When a neutral Co-on-Al antisite (11-fold site) in NbCoAl<sub>5</sub> in P4/mmm, no. 123 (28-atom simulation cell, with respect to the elemental phases) is calculated with r2SCAN meta-GGA (remark: doubtful), the formation energy is 0.20 eV. When the (100) surface of Sc2Cr2CSi2 in C2/m (8.5 Å film) is calculated with DFT (PBEsol), the density of states within about 0.2 eV of the Fermi level is 0.726 states/eV per atom, the spin polarisation near the Fermi level is 20.94 % and the largest spin moment on one atom is 2.098 μB. When a neutral Al-on-Sc antisite (site 2 of 2) in YSc3Al2N6 in C2/m (36-atom cell) is calculated with DFT (PBEsol) (remark: doubtful: the cell isn't fully relaxed), the theoretical widest gap near the Fermi level is 0.382 eV and the theoretical gap between filled and empty levels is 0.382 eV. When NbAu<sub>2</sub> in P6/mmm, no. 191 is calculated with r2SCAN meta-GGA, the density of states within about 0.2 eV of the Fermi level is 0.285 states/eV per atom and the mean Fermi velocity is 6.602 10⁵ m/s. We ran BEEF-vdW on a neutral vacancy on the Ru sublattice in RuOsTe<sub>4</sub> in P2/m, no. 10 (24-atom simulation cell, with respect to the elemental phases) (remark: doubtful: it includes the strain energy of another functional's geometry) and found that its formation energy is 1.65 eV. We ran HSE06 hybrid DFT on W<sub>4</sub>STe<sub>7</sub> in P3m1, no. 156 and found that its theoretical widest gap near the Fermi level is 0.473 eV and its theoretical gap between filled and empty levels is 0.473 eV. When a neutral Ni-on-Zr antisite (10-fold site) in Zr<sub>3</sub>Ni<sub>4</sub>Sb<sub>2</sub>As<sub>2</sub> in Fmm2, no. 42 (calculated in a cell of 33 atoms) is calculated with DFT (PBEsol) (remark: doubtful: it relaxed to a cell whose proportions differ from the given one's by over 8%), the net spin moment of the cell is 2.451 μB and the largest spin moment on one atom is 0.835 μB. When a neutral Ca vacancy (site 2 of 2) in LiCa2AgCl6 in R3 (30-atom cell) is calculated with PBEsol+SOC (remark: doubtful: the moment doesn't fit the electron count, so bands are partly filled on this k-mesh), the net spin moment of the cell is 1.893 μB, the largest spin moment on one atom is 0.318 μB and the largest orbital moment on one atom, in size is 0.075 μB.